Simulation summary

the ordered Hf0.5Zr0.5C (110) surface in No. 123 (t_film = 7.0 Å) was studied in PBE, where its work function equals 3.83 eV. Within r2SCAN, the costibite cobalt antimony sulfide (100) surface (t_film = 7.2 Å) is found to have a work function of 4.88 eV. the CN2Ti2Zr (110) surface in No. 107 (t_film = 4.4 Å) was studied in r2SCAN, where its work function equals 2.61 eV. A (110) slab of AgPb (thickness ~13 Å, Hg replacing the outermost Ag atoms) was studied in r2SCAN, where its work function equals 4.13 eV. When the (111) surface of Au (Fm-3m) is measured, the work function is 5.26 eV (fcc, single crystal, (111) face). the gold (111) surface (t_film = 7.1 Å) was studied in PBEsol+D3(BJ), where its work function equals 5.28 eV. Within PBEsol, the Pd3Rb2Se4 (010) surface in No. 70 (t_film = 8.3 Å) is found to have a work function of 4.41 eV. Experimentally, Sn (γ) has a work function of 4.28 eV (photoelectric threshold). Within BLYP, the fcc tin (110) surface (t_film = 6.8 Å) is found to have a work function of 3.72 eV. Within PBE, a (001) film of CoAl2 (about 8 Å thick) (remark: doubtful) is found to have a work function of 3.40 eV.